Computed values

1. HfRuIBr5 (No. 8): rVV10 average volume per atom 30 Å^3/atom
2. BeZnS2 (Pmn21): PBEsol average volume per atom 17 Å^3/atom
3. MgPtPdGa (Pmmm): PBEsol resistivity ρ at 300 K 8 μΩ cm
4. MgHfAu4Zn2 (No. 123): PBEsol average volume per atom 17 Å^3/atom
5. Hg2Zn3STe4 (R3m): PET-MAD-S 1.6 (machine-learned potential) (remark: without LO-TO splitting) highest phonon wavenumber at q = 0 (without LO–TO splitting) 300 cm⁻¹
6. Ti4Pt4Sn3Si (No. 38): rev-vdW-DF2 (remark: doubtful: it includes the strain energy of another functional's geometry) enthalpy of formation -0.8 eV per atom
7. Tl2Ga2S2TeSe (No. 6): PBEsol GH 18.85 GPa, E_VRH 46.08 GPa, Poisson's ratio νH in the Hill approximation 0.222, polycrystalline longitudinal sound velocity 2.763 km s⁻¹, polycrystalline transverse sound velocity 1.651 km s⁻¹
8. Li2CdPbO4 (I-42m): LDA computed Eg (direct) 0.781 eV
9. SrAu2Ge2 (I4/mmm): WC electronic density of states near the Fermi level (within about 0.2 eV) 0.465 states/eV per atom
10. BaIrGe (No. 129), under biaxial strain of +3% in the (001) plane: PBEsol lowest zone-center optical phonon frequency (negative if imaginary) 77.27 cm⁻¹
11. Pb3CdSe4 (No. 12), under biaxial strain of -2.25% in the (010) plane: HSE12 (remark: doubtful: the k-points may have missed a band edge, or a crossing of bands) computed electronic band gap 1.4 eV
12. SiS2 (No. 154), under 1.5 GPa pressure: LDA lowest zone-center optical phonon frequency (negative if imaginary) 67.64 cm⁻¹, relative permittivity εr (electronic contribution, averaged over directions) 6.859, long-wavelength index of refraction (isotropic average) 2.619, double refraction (ne − no) 0.188
13. BaCu2TiO3Se (P1): PBEsol enthalpy of formation -1.8 eV per atom
14. AgGaSe2 (No. 156): MS-PBEl enthalpy of formation -0.3 eV per atom; vs observed: AgGaSe2 (I-42d): formation enthalpy -239.4 kJ/mol (298 K, EMF)
15. In2ZnSiTe4 (No. 121): AM05+SOC (remark: doubtful: it includes the strain energy of another functional's geometry) enthalpy of formation -0.2 eV per atom
16. SnGe5 (No. 44), +4.5% biaxial strain parallel to (010), zero out-of-plane strain: PBEsol lowest zone-center optical phonon frequency (negative if imaginary) 63.08 cm⁻¹
17. MnRh2Sn (No. 139): r2SCAN calculated density 10.32 g/cm³, mean nearest-neighbor separation 2.714 Å, lattice parameter a 4.260 Å, unit cell dimension c 6.728 Å, average distance from the Mn site to its 12 nearest neighbors 2.813 Å
18. MoW5Co2 (No. 115): HSE12s (remark: doubtful) mixing energy relative to Mo3Co and W3Co in the Pm-3n structure -3.231 meV/atom
19. LaYMn2Rh2P4 (No. 21): MACE-MPA-0 (machine-learned potential) GH 58.91 GPa, E_VRH 150.3 GPa, Poisson's ratio νH in the Hill approximation 0.276, polycrystalline longitudinal sound velocity 5.194 km s⁻¹, polycrystalline transverse sound velocity 2.891 km s⁻¹, Debye temperature from elastic wave velocities 382.6 K
20. BaCu2O2 (No. 141), [001], [100] shear strain component = +2.25%: PBEsol energy difference ΔE with respect to the unstrained lattice 0.431 meV/atom, τ_shear 0.382 GPa
21. Cs4BaSr3Bi4 (No. 121): r2SCAN CBM effective mass 0.20 m_e
22. MoVAl6 (No. 123): HSE06 enthalpy of formation -0.3 eV per atom
23. CuZn3Te4 (P-43m), -2% biaxial strain in the (110) plane: MACE-MPA-0 (machine-learned potential) average volume per atom 29 Å^3/atom
24. RbIBrCl (No. 160): HISS (remark: doubtful: it includes the strain energy of another functional's geometry) mixing energy relative to RbIBr2 and RbICl2 in the R-3m structure 3.647 meV/atom